crystal & case & theory & displacement d_max of the most displaced host atom [Å] \\
\hline
beta-B₃Si & neutral boron self-interstitial (Bᵢ), 32-atom supercell & r2SCAN meta-GGA & 1.249 \\